Computed values

| formula | space group | system | method | remark | result |
|---|---|---|---|---|---|
| YSeF | P4/nmm | Cl-on-F substitution, 1 in 16 | DFT (PBEsol) | - | substitutional energy 3.14 eV |
| Co4Ni3 | P63/m | (0001)-oriented surface, 7.9 Å film | DFT (r2SCAN) | - | density of states within about 0.2 eV of the Fermi energy 0.955 states/eV per atom; electron spin polarization in an energy window around EF -72.33 %; max. atomic spin moment ms 2.034 μ_B |
| MgC2 | P42/mnm | Nb substituting for Mg, 1 in 16 | DFT-LDA | doubtful: it includes the strain energy of another functional's geometry | substitutional energy 1.19 eV |
| ErAgTe2 | P-421m | (001)-oriented surface, 9.4 Å film | DFT (PBEsol) | - | electron spin polarization in an energy window around EF -69.86 %; max. atomic spin moment ms 2.595 μ_B |
| VNiGa | P63/mmc | (11-20)-oriented surface, 8.2 Å film | hybrid DFT (HSE06) | - | WF 5.05 eV |
| Ba4AsSe2 | Cmcm | (010)-oriented surface, 15.1 Å film | HSE12s | doubtful: it includes the strain energy of another functional's geometry | γ_surf 0.43 J/m2 |
| Ti4MoIr3 | I4/mmm | neutral vacant Ir site (site 1 of 2), 32-atom cell | DFT (r2SCAN) | - | density of states within about 0.4 eV of the Fermi energy 0.523 states/eV per atom |
| LiSn3BiTe5 | R3m | (11-20)-oriented surface, 4.4 Å film | hybrid DFT (HSE06) | - | mean nearest-neighbor separation 2.865 Å; film thickness (nucleus to nucleus) 2.151 Å; shortest interatomic contact 2.808 Å |